At the r2SCAN+rVV10 level, GaNi4Ta (C2/m) shows a N(E) within ~0.2 eV of EF of 0.514 states/eV per atom. At the DFT-r2SCAN level, Hf2Zr2NbN5 (Imm2) shows a N(E) within ~0.2 eV of EF of 0.361 states/eV per atom, a GH of 154.7 GPa, a Hill Young's modulus EH of 391.2 GPa, a Voigt-Reuss-Hill Poisson ratio ν_VRH of 0.265, a vL (polycrystal) of 6.939 km s⁻¹ and a speed of sound (shear waves, polycrystal) of 3.924 km s⁻¹. At the r2SCAN+SOC level, a Zr2Se(11-20) slab (P63/mmc) (6.9 Å thick) shows a N(E) within ~0.2 eV of EF of 0.859 states/eV per atom. At the r2SCAN+SOC level, a GaY6As2(10-10) slab (P-62m) (13.6 Å thick) shows a N(E) within ~0.2 eV of EF of 1.042 states/eV per atom. According to GAM, a HfPo(001) slab (Fm-3m) (5.9 Å thick) (remark: doubtful) has a N(E) within ~0.2 eV of EF of 0.828 states/eV per atom. At the DFT-HSE06 level, the (11-20) surface of RuO3 (P6322) (7.1 Å film) shows a N(E) within ~0.2 eV of EF of 0.288 states/eV per atom. According to v2-sregTM, the (010) surface of WMoIrAg (Pmm2) (20.2 Å film) has a N(E) within ~0.2 eV of EF of 0.770 states/eV per atom. According to DFT-PBEsol, the (11-20) surface of NaZrS2 (R-3m) (5.4 Å film) has a N(E) within ~0.2 eV of EF of 0.329 states/eV per atom. According to BEEF-vdW, an AlRu3Nb2(101) slab (P4/mmm) (11.7 Å thick) has a N(E) within ~0.2 eV of EF of 0.654 states/eV per atom. According to DFT-PBEsol, the (11-20) surface of Mn3Fe2Co2 (R-3m) (4.8 Å film) (remark: doubtful) has a N(E) within ~0.2 eV of EF of 1.657 states/eV per atom. At the v2-sregTM level, a Nb2Zr2C3(11-20) slab (R-3m) (8.0 Å thick) shows a N(E) within ~0.2 eV of EF of 0.632 states/eV per atom. At the DFT-HSE06 level, an Y5Te(110) slab (P4/mmm) (5.4 Å thick) shows a N(E) within ~0.2 eV of EF of 1.018 states/eV per atom. According to DFT-HSE06, a Ni3PtSi4(010) slab (P21/m) (3.4 Å thick) has a N(E) within ~0.2 eV of EF of 0.255 states/eV per atom. At the DFT-HSE06 level, TiNi2Cu (P4/mmm) shows a N(E) within ~0.2 eV of EF of 0.266 states/eV per atom and an avg. Fermi velocity vF of 6.007 10⁵ m/s. According to DFT-PBEsol, a PdTiSi(10-10) slab (P-62m) (14.7 Å thick) has a N(E) within ~0.2 eV of EF of 0.821 states/eV per atom. At the r2SCAN+SOC level, a GaHf4AsN2(11-20) slab (P-6m2) (6.6 Å thick) shows a N(E) within ~0.2 eV of EF of 0.509 states/eV per atom. At the DFT-PBEsol level, a W4VNb5(101) slab (P4/mmm) (12.5 Å thick) shows a N(E) within ~0.2 eV of EF of 1.005 states/eV per atom. At the optB88-vdW level, a Mo2Ta5(001) slab (C2/m) (7.2 Å thick) shows a N(E) within ~0.2 eV of EF of 1.129 states/eV per atom. According to r2SCAN+SOC, ordered Mg0.5Zn0.5Ag (Fm-3m) has a N(E) within ~0.2 eV of EF of 0.249 states/eV per atom and an avg. Fermi velocity vF of 14.02 10⁵ m/s. At the DFT (LDA) level, a NiTiGe2(100) slab (P4/nmm) (7.4 Å thick) shows a N(E) within ~0.2 eV of EF of 0.841 states/eV per atom. According to BEEF-vdW, Ce2LiO3H (Immm) has a N(E) within ~0.2 eV of EF of 1.196 states/eV per atom, a spin polarization around the Fermi energy of 91.80 % and a maximum atom-resolved spin moment of 0.888 Bohr magnetons. At the DFT-r2SCAN level, an ordered TiIn0.5Ga0.5(110) slab (P4/mmm) (4.1 Å thick) shows a N(E) within ~0.2 eV of EF of 2.100 states/eV per atom. At the DFT-r2SCAN level, the (010) surface of Cr4Ni (Fmmm) (3.9 Å film) shows a N(E) within ~0.2 eV of EF of 0.975 states/eV per atom. According to DFT-PBEsol, a RuSmGe(100) slab (P4/nmm) (8.5 Å thick) has a N(E) within ~0.2 eV of EF of 3.567 states/eV per atom, a spin polarization around the Fermi energy of 79.18 % and a maximum atom-resolved spin moment of 5.609 Bohr magnetons.